Simulation summary

Calculations on an ordered monolayer of the sulfonic acid C18H38O3S (R-SO3H → RSO3* + ½ H2, R = octadecyl) on bare (100)-oriented copper surface (Γ = 5.26 molecules nm⁻², 2/cell) with optB88-vdW on rev-vdW-DF2 geometries (remark: not checked against measurements; noisy by about 0.05 eV) yield a bare-substrate work function of 4.83 eV.